Calculated properties

- AlPd4Mg2Y (R-3m): r2SCAN elastic stiffness C11 173 GPa, elastic stiffness C12 84.1 GPa, elastic stiffness C13 79.9 GPa, elastic stiffness C33 126 GPa, elastic stiffness C44 25.8 GPa, elastic stiffness C14 -10.3 GPa
- GaY6As2Se3 (C2/m): r2SCAN elastic stiffness C46 -9.7 GPa
- Sn2MnZnO6 (R3): r2SCAN+U elastic stiffness C15 7.3 GPa
- Sr5SbP2 (I4/mcm): r2SCAN+rVV10 elastic stiffness C11 77.9 GPa, elastic stiffness C12 22.7 GPa, elastic stiffness C13 19.1 GPa, elastic stiffness C33 64.3 GPa, elastic stiffness C44 26.7 GPa, elastic stiffness C66 35.0 GPa
- Mo2V3B6 (Cmmm): r2SCAN elastic stiffness C11 617 GPa, elastic stiffness C12 160 GPa, elastic stiffness C13 154 GPa, elastic stiffness C22 601 GPa, elastic stiffness C23 186 GPa, elastic stiffness C33 530 GPa
- Tl2SiSeS2 (P-1): r2SCAN+rVV10 elastic stiffness C45 -0.9 GPa, elastic stiffness C46 -0.4 GPa, elastic stiffness C56 0.2 GPa
- Hf2AsTe2 (R-3m): r2SCAN+rVV10 elastic stiffness C11 125 GPa, elastic stiffness C12 31.4 GPa, elastic stiffness C13 16.5 GPa, elastic stiffness C33 50.6 GPa, elastic stiffness C44 17.5 GPa, elastic stiffness C14 -6.6 GPa
- IrCoCrMo (Pmmm): r2SCAN elastic stiffness C11 266 GPa, elastic stiffness C12 161 GPa, elastic stiffness C13 158 GPa, elastic stiffness C22 322 GPa, elastic stiffness C23 158 GPa, elastic stiffness C33 338 GPa